Computed values

[DFT-LDA] Br2 Cl1 Cs2 I3 Mg2 (Pm, monoclinic) (remark: doubtful: it includes the strain energy of another functional's geometry): energy of mixing ΔE_mix (reference states: Cs2Mg2Br3I3 and Cs2Mg2Cl3I3, both in space group Pm) = 2.244 meV per atom